{"formula": "H at an O vacancy near the interface of SiO2 with Si-strained Si0.75Ge0.25(110)", "case": "0.3 Å into the amorphous SiO2 from interface 1", "xc": "HSE06", "remark": "one site in one model; this method missed its lab check", "E(+1/0) − EV, with EV of Si0.75Ge0.25 [eV]": 0.41, "E(0/-1) − EV, with EV of Si0.75Ge0.25 [eV]": 0.79}